We ran LAK on Ni2Ta (space group Immm) (remark: doubtful: it includes the strain energy of another functional's geometry) and found that its E_f is -0.22 eV atom⁻¹.
We ran rev-vdW-DF2 on ZnNaSeH (space group R-3m) (ε_biax = +1.5% in the (11-20) plane) and found that its volume per atom is 19.2 Å³/atom.
We ran r2SCAN on MoZrGe4 (space group Cmmm) and found that its resistivity ρ at 300 K is 22.6 μΩ·cm.
We ran TASK on AuRb5I4 (space group I4/mmm) and found that its calculated E_g is 5.11 eV.
We ran r2SCAN on Al2ScCNO (space group R-3m) (+3% uniaxial strain parallel to [11-20]) and found that its lattice parameter along the a axis is 3.237 Å, its cell length c is 44.03 Å, its theoretical density is 3.455 g cm⁻³, its nearest-neighbor distance averaged over all atoms is 1.962 Å, its d_min(O–first shell) is 1.848 Å and its maximum first-shell bond length around oxygen is 1.848 Å.
We ran MACE-MPA-0 (machine-learned potential) on IrBaSiO6 (space group P312) and found that its bulk modulus B is 103 GPa.
When W2Mo2Se7S (space group Cm) (-0.5% uniaxial strain parallel to [001]) is calculated with r2SCAN+D3(BJ), the lattice parameter along the a axis is 26.59 Å, the b-axis lattice constant is 3.286 Å, the cell length c is 5.656 Å, the theoretical density is 7.872 g cm⁻³, the nearest-neighbor distance averaged over all atoms is 2.492 Å and the d_min(W–first shell) is 2.520 Å.
When CaLiTeI (space group R3m) is calculated with mTASK (remark: doubtful), the m_h* (harmonic average over directions) is 2.324 m_0.